At the PET-MAD-S 1.6 (machine-learned potential) level, HfZr4Ta2N7 [C2/m, monoclinic] shows a V/N of 11.6 Å³ per atom.

At the PBEsol level, Zn at the Pt position in C1b MnPtSb (x_Zn = 25%) shows an electronic density of states near the Fermi level (within about 0.4 eV) of 0.336 states/eV per atom, a spin polarization near the Fermi level of 10.46 %, a total magnetic moment per cell of 17.83 Bohr magnetons and a largest single-site spin moment (m_max) of 3.986 Bohr magnetons.

At the PET-OMat-S (machine-learned potential) level, the (11-20) surface plane of RuNiGe4 [R-3m, rhombohedral] (4.1 Å thick film) shows a surface energy γ of 0.88 J m⁻².

According to r2SCAN+rVV10, TaZrS4 [P2/m] has an electronic density of states near the Fermi level (within about 0.4 eV) of 0.335 states/eV per atom.

At the r²SCAN level, the (100) surface of BaBiO2Cl [Cmcm] (8.7 Å film) shows an ionization potential of 4.91 eV.

According to r²SCAN, the (0001) surface of ilmenite-type ZnTiO3 [R-3] (4.6 Å film) has an ionization potential of 6.17 eV.

At the MACE-MPA-0 (machine-learned potential) level, B at the Ge position in ScGaGeSiO7 [P1, triclinic] (on 1 of 4 sublattice sites) shows an energy of substitution of -0.30 eV.

At the PBE level, SrCu2O3 [Pmmn, orthorhombic] shows a cell length a of 3.978 Å, a unit-cell edge length b of 11.57 Å and a lattice parameter c of 3.575 Å.

According to r²SCAN, a neutral Ta-site vacancy (4-fold site) in pentatantalum trisilicide (Ta5Si3) [Fmmm, orthorhombic] (32-atom supercell, Si-rich conditions) has a defect formation enthalpy ΔHf of 1.72 eV.

At the PBE+D3(BJ) level, cubic indium(III) arsenide [F-43m, cubic] (remark: doubtful) shows a highest zone-center phonon frequency of the computed cell of 212.9 cm-1.

At the PBEsol level, BaSrF2I2 [Imma, orthorhombic] (remark: doubtful: it includes the strain energy of another functional's geometry) shows an enthalpy of mixing ΔH_mix from the P4/nmm end members BaFI and SrFI of 15.73 meV per atom.

According to PBE, the (110) surface plane of tantalum(V) oxide (Ta2O5) [Cmmm, orthorhombic] (7.4 Å thick film) (remark: doubtful: it includes the strain energy of another functional's geometry) has a surface energy γ of 0.56 J m⁻².

According to PBEsol, a neutral vacancy in beta-tin silicon [I41/amd, tetragonal] (32-site supercell) has an electronic density of states near the Fermi level (within about 0.4 eV) of 0.354 states/eV per atom.

According to PBEsol, the (010) surface of Pt3TeSSe4 [Cm] (7.6 Å film) has a mean nearest-neighbour distance of 2.420 Å, a slab thickness between the outermost nuclei of 6.135 Å and a minimum interatomic distance of 2.232 Å.

At the PBE+D3(BJ) level, a neutral Ga-site vacancy in GaAlSb2 [R3m, rhombohedral] (pure-element reservoirs, 28-atom supercell) (remark: doubtful: it includes the strain energy of another functional's geometry) shows a defect formation enthalpy ΔHf of 2.17 eV.

At the PBEsol level, a neutral C-site vacancy (next to 3 Al and 3 Zr) in Al4Zr2C5 [R-3m, rhombohedral] (pure-element reservoirs, 33-atom supercell) shows a defect formation enthalpy ΔHf of 0.73 eV.